Simulation summary

Formula, Case, Functional, Remark, Result
the reaction Mo(PhEt)* → Mo* + PhEt* on Mo(111), PhEt: ethylbenzene, rev-vdW-DF2, this method puts whole depositions too far uphill, Δ_rE for separately adsorbed species 0.52 eV
"Co(CO)2(a) → Co(CO)(a) + CO(a), CoSi(100), Co/Si termination", -, r2SCAN+rVV10//rev-vdW-DF2, this method puts whole depositions too far uphill; the energy of spin polarization is rev-vdW-DF2's; the slab's lower magnetic state isn't used, Δ_rE for separately adsorbed species 0.05 eV
"disordered RuO2 layer on Ru(0001), with 3.8 OH per nm² (a model of ruthenium's native oxide)", "reaction OH* + aniline → NHPh* + H2O, 1.57 nm² cell", RPBE//r2SCAN+rVV10, not checked against measurements; its electronic state is in doubt; one patch of a glass that a learned potential made, ΔE_r for forming the adsorbed products from the non-interacting reactants 0.84 eV; net reaction energy with reactants and products at infinite separation 0.97 eV; desorption energy E_des of the gas-phase product 0.13 eV
elementary step Ru(cyclo[CCHCHCHCH])(ads) → Ru(ads) + cyclo[CCHCHCHCH](ads) on the Ru(10-15) surface, -, optB88-vdW//rev-vdW-DF2, this method puts whole depositions too far uphill, Δ_rE for separately adsorbed species -0.01 eV
hydroxylated m-ZrO2(-111) with 4.5 bridging OH/nm², "reaction O-H* + RuCp2 → O-Ru(C5H5)* + CpH (RuCp2 = bis(cyclopentadienyl)ruthenium), supercell area of 1.33 nm²", rev-vdW-DF2//r2SCAN+rVV10, not checked against measurements, "ΔE_r for forming the adsorbed products from the non-interacting reactants 0.54 eV; net reaction energy with reactants and products at infinite separation 2.01 eV; ΔE_r for non-interacting reactants going to non-interacting products, with the surface annealed 0.92 eV; desorption energy E_des of the gas-phase product 1.48 eV"
"Pt (111), bare", "reaction Ru(tmm)(CO)3 → Ru(tmm)(CO)2* + CO* (Ru(tmm)(CO)3 = tricarbonyl(trimethylenemethane)ruthenium) at a full inhibitor layer of (dimethylamino)trimethylsilane (bound by SiMe3(NMe2) → SiC5H14N* + ½ H2; 1.8 per nm²), supercell area of 1.67 nm²", optB88-vdW//r2SCAN+rVV10, "not checked against measurements; the inhibitors move aside, over an unknown barrier", ΔE_r for forming the adsorbed products from the non-interacting reactants -1.62 eV
amorphous Al2O3 with 7.2 OH/nm², "reaction [C5H7O2]* + Ru(tmm)(CO)3 → [C5H7O2]Ru(tmm)(CO)2* + CO (Ru(tmm)(CO)3 = tricarbonyl(trimethylenemethane)ruthenium) at a full inhibitor layer of acetylacetone (enol) (bound by Hacac + OH* → C5H7O2* + H2O; 3.6 per nm²), less one molecule per cell,, supercell area of 1.11 nm²", rev-vdW-DF2//r2SCAN+rVV10, not checked against measurements; one patch of a glass that a learned potential made; the slab has a lower form, ΔE_r for forming the adsorbed products from the non-interacting reactants 0.86 eV; net reaction energy with reactants and products at infinite separation 0.99 eV
reaction SiCl* + H* → HCl* + Si* on Si-terminated C54-TiSi2(111), -, RPBE//rev-vdW-DF2, not checked against measurements; the surface itself rearranges, Δ_rE for separately adsorbed species 0.86 eV
formation of Mo(NH)Cl3* and HCl* from Mo(HCl)(NH)Cl3* on the Mo/N-terminated (001) facet of β-phase Mo2N, -, optB88-vdW//rev-vdW-DF2, this method puts whole depositions too far uphill; the program warned about an electronic state, Δ_rE for separately adsorbed species -0.04 eV
amorphous SiO2 with 4.1 OH per nm², "reaction O-[C2H6ClSi]* + MoO2Cl2 → O-MoOCl2(O[C2H6ClSi])* at a full inhibitor layer of dichlorodimethylsilane (bound by SiMe2Cl2 + H* → SiC2H6Cl* + HCl; 2.8 per nm²), less one molecule per cell,, 1.45 nm² cell", HSE06-D3(BJ)//r2SCAN+rVV10, not checked against measurements; one patch of a glass that a learned potential made; the slab has a lower form, ΔE_r for forming the adsorbed products from the non-interacting reactants -0.51 eV
reaction CH3* → CH2* + H* on Si-terminated ZrSi2(021) (axes c < a < b), -, optB88-vdW//rev-vdW-DF2, not checked against measurements, Δ_rE for separately adsorbed species 0.30 eV
the reaction CH3C* → CH2C* + H* on Cu(111), -, rev-vdW-DF2, not checked against measurements, Δ_rE for separately adsorbed species 0.29 eV
the reaction NH3* + O* → NH2* + OH* on Rh(111), -, r2SCAN+rVV10//rev-vdW-DF2, not checked against measurements; the slab's lower magnetic state isn't used, Δ_rE for separately adsorbed species 0.34 eV
amorphous HfO2 with 6.7 OH/nm², "reaction C4H4N* + H2O → pyrrole + OH* at a full inhibitor layer of pyrrole (bound by pyrrole + OH* → C4H4N* + H2O; 3.3 per nm²), supercell area of 1.19 nm²", optB88-vdW//r2SCAN+rVV10, r2SCAN+rVV10 missed its lab check on layers' densities and losses; one patch of a glass that a learned potential made, ΔE_r for forming the adsorbed products from the non-interacting reactants -1.20 eV; net reaction energy with reactants and products at infinite separation -0.23 eV; desorption energy E_des of the gas-phase product 0.97 eV
a-Si3N4 with an areal density of 4.3 per nm² for NH2 and 4.3 per nm² for NH, "reaction BuNH2 → C4H10N* + H* (by N-H scission, opening one of the surface's Si-N bonds; BuNH2 = butylamine), supercell area of 1.16 nm²", ωB97M-V//r2SCAN+rVV10, not checked against measurements; its edge-sharing tetrahedra may be unusually reactive; one patch of a glass that a learned potential made; the slab has a lower form, ΔE_r for forming the adsorbed products from the non-interacting reactants -0.68 eV
bond scission in CH3NH2* yielding CH3NH* + H* on Si-terminated HfSi(210) (axes chosen so that b < c < a), -, RPBE//rev-vdW-DF2, not checked against measurements, Δ_rE for separately adsorbed species 0.60 eV
otherwise H-saturated Si(110), "reaction GeH3C4H9(g) → GeH2C4H9* + H* (dissociative adsorption) at two bonded surface atoms (bare Si and bare Si), surface supercell of 1.25 nm²", RPBE//r2SCAN+rVV10, not checked against measurements; other bonds change too; the product isn't quite the equation's, "reaction energy with the separated reactants as the zero of energy, to the product -0.35 eV"
bare α-MoO3(010), "ligand transfer O* + BF3 → O-BF2* + F*, which hands F to a top Mo atom (originally bonded to 6 O), 1.29 nm² cell", HSE06-D3(BJ)//r2SCAN+rVV10, not checked against measurements; a structure isn't fully relaxed; the slab may be too thin, reaction energy with the separated reactants as the zero of energy 0.47 eV
surface reaction WO2Cl2* + Al* ⟶ WO2Cl* + AlCl* on the W(110) slab, -, r2SCAN+rVV10//rev-vdW-DF2, this method puts whole depositions too far uphill; a pose with a barely broken bond is lower, Δ_rE for separately adsorbed species -0.58 eV
decomposition of adsorbed cyclo[CH(SiCl3)CHCHCHCH] to adsorbed cyclo[CH(SiCl2)CHCHCHCH] and adsorbed Cl on Si-terminated IrSi(011) (cell axes b < a < c), -, r2SCAN+rVV10//rev-vdW-DF2, not checked against measurements, Δ_rE for separately adsorbed species -1.88 eV
the reaction AlH(CH3)2* → Al(CH3)2* + H* on Al-terminated θ-CuAl2(001), -, rev-vdW-DF2, this method puts whole depositions too far uphill, Δ_rE for separately adsorbed species 0.43 eV
Al(C2H5)I2* dissociation to AlI2* + C2H5* on Al3Ta(110)-Al, -, r2SCAN+rVV10//rev-vdW-DF2, this method puts whole depositions too far uphill, Δ_rE for separately adsorbed species 0.51 eV
surface reaction CH3CO_ads → CH3_ads + CO_ads over Ir(111), -, rev-vdW-DF2, not checked against measurements, Δ_rE for separately adsorbed species -0.48 eV
the reaction Al(CH3CH(CH2)CH3)3Cl* → Al(CH3CH(CH2)CH3)2Cl* + CH3CH(CH2)CH3* on Al/Sc-terminated Al3Sc(111), -, optB88-vdW//rev-vdW-DF2, this method puts whole depositions too far uphill, Δ_rE for separately adsorbed species -0.60 eV
Al(N(CH3)2)2F* → Al(N(CH3)2)2* + F* on the Al-terminated Al3Ti(110) surface, -, optB88-vdW//rev-vdW-DF2, this method puts whole depositions too far uphill, Δ_rE for separately adsorbed species 0.50 eV
reaction AlH(N(CH3)2)2* → Al(N(CH3)2)2* + H* on Al/Rh-terminated RhAl(110), -, optB88-vdW//rev-vdW-DF2, this method puts whole depositions too far uphill, Δ_rE for separately adsorbed species 0.11 eV
"a-SiBCN (8 at.% H, Si28B24N54C8H10 supercell)", "reaction Si-C + H2 → Si-H + H-C of one molecule with one Si-C bond, 3 typical bonds, averaged", rev-vdW-DF2 on r2SCAN+rVV10 geometries, the same calculation in r2SCAN+rVV10 missed its lab check on reaction energies; the glass is a bond-switching model; this glass's gap and easiest reactions may be those of defects; many such bonds gave no path, "net reaction energy E_rxn (reference: molecule in vacuum and empty glass matrix, negative values favorable) 0.93 eV"
Ta(NH3)Br4* → Ta(HBr)(NH2)Br3* on the N-terminated ε-TaN(10-11) surface, -, rev-vdW-DF2, this method puts whole depositions too far uphill, Δ_rE for separately adsorbed species 1.27 eV
"TiN(111) ending in a complete oxygen layer at the would-be nitrogen sites, with every third O atom bonded to H", "reaction O-H* + HfCp2Me2 → O-Hf(C5H5)2Me* + CH4 (HfCp2Me2 = bis(cyclopentadienyl)dimethylhafnium), supercell area of 0.93 nm²", optB88-vdW//r2SCAN+rVV10, not checked against measurements, net reaction energy with reactants and products at infinite separation -1.98 eV
CH3N(CH3)CH2CHN(CH3)CH3(ads) → CH3N(CH3)CH2CN(CH3)CH3(ads) + H(ads) on NiAl(110) with mixed Al/Ni termination, -, optB88-vdW//rev-vdW-DF2, not checked against measurements, Δ_rE for separately adsorbed species 0.28 eV
CNH2* → CNH* + H* on the Si-terminated Mo3Si(110) surface, -, RPBE//rev-vdW-DF2, not checked against measurements, Δ_rE for separately adsorbed species 0.34 eV
reaction Al(N(CH3)2)2(iPr-amd)* → Al(N(CH3)2)(iPr-amd)* + N(CH3)2* on Al/Co-terminated CoAl(110), "iPr-amd: N,N'-diisopropylacetamidinate", optB88-vdW//rev-vdW-DF2, this method puts whole depositions too far uphill, Δ_rE for separately adsorbed species -0.73 eV